Simulation summary

HSE06 predicts that interstitial Sn in cubic tin dioxide in No. 205 has a (+1/+2) defect level above the top of the valence band of 2.54 eV, a (+1/+2) defect level below the bottom of the conduction band of 0.02 eV, a (0/+1) defect level above the top of the valence band of 2.57 eV and a (0/+1) defect level below the bottom of the conduction band of 0.00 eV.

r2SCAN+rVV10 gives the (10-11) surface of Pr3TiSb5 in P63/mcm (ending in Sb over Pr) a work function φ of 4.22 eV.

r2SCAN gives the (111) face of Heusler Rh$_{2}$CuSn (outermost layer a half layer of Cu, subsurface Rh) an azimuthally averaged tensile surface stress of 0.9 N/m.

r2SCAN+rVV10 gives Br<sub>2</sub>ClGd in C2/m a shortest Gd–Cl distance of 2.67 Å and a shortest Gd–Br distance of 2.82 Å.

r2SCAN with HSE06 band edges predicts that F on the S site in CaB$_{4}$S$_{7}$ in No. 31 (site 4b at 0.12 0.33 0.47) has an unpaired electron count at charge +1 of 0.00, an unpaired electron count at charge 0 of 1 and an unpaired electron count at charge -1 of 0.00.

r2SCAN predicts that the (011) face of ScZr$_{2}$Cu$_{3}$Al$_{3}$ in No. 38 (outermost layer Zr, subsurface Cu and, on the other side, outermost layer Sc, subsurface Cu) has an averaged surface energy E$_{surf}$ of 2.01 J m-2 and an isotropic part of the mean tensile surface stress of 1.3 N/m.

r2SCAN+rVV10 predicts that an electron trapped by its own lattice distortion in Ca$_{8}$AsP$_{3}$I$_{4}$ in No. 166 (remark: no self-trapped carrier was found) has a trapping energy of 0.00 eV.

r2SCAN with HSE06 band edges predicts that interstitial Li in Li$_{5}$ReO$_{6}$ in No. 12 (remark: further charges may be stable) has a 300 K emission peak width (FWHM) for capture of a VBM hole by the 0 charge state of 0.66 eV.